First-principles data

## Mg at the Σ5 CSL twist boundary on the (001) plane of fcc Ir, solute concentration per unit boundary area: 1.35 nm⁻²
r2SCAN results
remark: this method missed its lab check
segregation energy from its most stable site in bulk Ir (negative if bound) (most stable site): -0.50 eV